Simulation summary

| Compound | System | Theory | Remark | Result |
|---|---|---|---|---|
| the aqueous cleavage of the Si-O bond of Si(CH3)2(OH)-OSi(OH)3 (a cluster model of a low-k organosilicate) by acid hydrolysis with H3O⁺ | 3 further explicit waters, etchant at 1 mol/L, associative path | PBE0-D3(BJ)/SMD//B3LYP-D4 | this method missed its lab check; probably too high, as the hydronium must stay beside the bond | G(reactant complex) − G(separated reactants) at 25 °C 13.5 kJ mol⁻¹; Gibbs free energy of the intermediate (adduct) relative to the separated reactants at 25 °C 90.2 kJ mol⁻¹; ΔG of TS2 vs. separated reactants (Si–O cleavage, 25 °C) 101.9 kJ mol⁻¹; free energy of the product complex with respect to the isolated reactants at 25 °C 45.1 kJ mol⁻¹ |
| aqueous oxidation of the Si-Si bond of SiH2-SiH2 in the ring SiH2(SiH2)3 (a cluster model of amorphous silicon) by HO2⁻ | 3 additional explicit water molecules, 1 M etchant, stepwise oxidation | LC-ωPBE-D3(BJ)/SMD//B3LYP-D4 | this method missed its lab check | G(reactant complex) − G(separated reactants) at 25 °C 20.5 kJ mol⁻¹; first transition-state free energy referenced to the reactants at infinite separation (silicon–oxygen bond formation, 25 °C) 28.7 kJ mol⁻¹; G(INT1) − G(separated reactants) at 25 °C with the bond intact 16.3 kJ mol⁻¹; free energy of the Si–Si cleavage transition state TS2 at 25 °C relative to the reactants at infinite separation 29.7 kJ mol⁻¹; G(INT2) − G(separated reactants) at 25 °C (bond cleaved, no new bond in its place) 7.5 kJ mol⁻¹; Gibbs energy of the third transition state relative to the separated reactants (Si-O forms and O-O breaks, 25 °C) 57.0 kJ/mol |